Calculated properties

HSE06 gives the (010) surface of Cd2SeTe2Zn (#36) (11.4 Å thick) a calculated electronic band gap of 2.11 eV. HSE06 predicts that the (100) surface of CrSnO4 (I-4m2) (5.7 Å film) has a calculated electronic band gap of 0.35 eV.